Calculated properties

We ran transition-state theory on HSE06-D3(BJ)//r²SCAN+rVV10 on MoOCl4 adsorbed on a-HfO₂ surface covered with fluorine at 6.7 atoms/nm² (1.19 nm² surface unit cell, gas-phase pressure of 10 Pa) (remark: not checked against measurements; one patch of a glass that a learned potential made; the slab has a lower form) and found that its log10(equilibrium coverage) of the molecularly adsorbed species at 250 °C, as a fraction of sites and with reactions neglected is 0.0.
We ran r²SCAN+rVV10 on the reaction GaMe3 → GaMe2* + Me* (GaMe3 = trimethylgallium) at a full inhibitor layer of butanethiol (bound by BuSH → C4H9S* + ½ H2; 5.6 per nm²), less one molecule per cell, on clean (100)-oriented TiN surface (1.78 nm² supercell) (remark: not checked against measurements; from a constrained structure, not a true saddle; the inhibitors move aside, over an unknown barrier; the reference layer relaxed to a lower form) and found that its transition-state energy relative to the separated reactants is 0.57 eV, its ETS − EIS, with the adsorbed state as initial state (IS) is 0.99 eV and its inhibitor-induced shift in transition-state energy (inhibited minus uninhibited surface, each at its best site) is 0.76 eV.
When the reaction Ru(tmm)(CO)3 → Ru(tmm)(CO)2* + CO (Ru(tmm)(CO)3 = tricarbonyl(trimethylenemethane)ruthenium) at a full inhibitor layer of phenylphosphonic acid (bound by PhPO3H2 + OH* → PC6H6O3* + H2O; 3.4 per nm²), less one molecule per cell, on a-SiO₂ (4.1 OH/nm²) (1.45 nm² surface unit cell, gas-phase pressure of 10 Pa) is calculated with transition-state theory on r²SCAN+rVV10 (remark: not checked against measurements; a higher saddle may lie on the way; an upper limit; from a constrained structure, not a true saddle; one patch of a glass that a learned potential made; the constraint may raise the top; the slab has a lower form; with estimated vibrations), the log10(A / s⁻¹) for the reaction from the adsorbed state at 250 °C is 11.9 and the decadic logarithm of the rate coefficient in s⁻¹ for reaction out of the adsorbed state at 250 °C is -18.8.
When the reaction HfCp2Me2 → Hf(C5H5)Me2* + C5H5* (HfCp2Me2 = bis(cyclopentadienyl)dimethylhafnium) at a full inhibitor layer of 3-hexyne (bound by hexyne → C6H9* + ½ H2; 3.2 per nm²) on pristine Ru(0001) (1.57 nm² surface unit cell, gas-phase pressure of 10 Pa) is calculated with transition-state theory on optB88-vdW//r²SCAN+rVV10 (remark: not checked against measurements; from a constrained structure, not a true saddle; the final products' energy is unknown; with estimated vibrations), the log10 of the net rate per site in s⁻¹ at 150 °C, ignoring competing reactions is -41.4, the log10 of the net rate per site in s⁻¹ at 250 °C, ignoring competing reactions is -34.1 and the log10 of the net rate per site in s⁻¹ at 350 °C, ignoring competing reactions is -29.2.
When the reaction [C5H14NSi]* + Si(OH)(OtBu)3 → OH* + [C5H14NSi]Si(OtBu)3* (Si(OH)(OtBu)3 = tris(tert-butoxy)(hydroxy)silane) at a full inhibitor layer of (dimethylamino)trimethylsilane (bound by SiMe3(NMe2) → SiC5H14N* + ½ H2; 2.0 per nm²) on pristine W(110) (1.48 nm² surface unit cell, gas-phase pressure of 10 Pa) is calculated with transition-state theory on optB88-vdW//r²SCAN+rVV10 (remark: not checked against measurements; from a constrained structure, not a true saddle; the final products' energy is unknown; with estimated vibrations), the log10 of the net rate per site in s⁻¹ at 150 °C, ignoring competing reactions is -44.6, the log10 of the net rate per site in s⁻¹ at 250 °C, ignoring competing reactions is -36.9 and the log10 of the net rate per site in s⁻¹ at 350 °C, ignoring competing reactions is -31.7.
We ran r²SCAN+rVV10 on the reaction C2H5S* → C2H5* + S* at a full inhibitor layer of diethyl disulfide (bound by Et2S2 → 2 C2H5S*; 2.7 per nm²) on pristine Cu(111) (1.48 nm² supercell) (remark: this method missed its lab check on layers' densities and losses; the products may lie far above their lowest places) and found that its ΔE_rxn to the adsorbed products is 0.26 eV.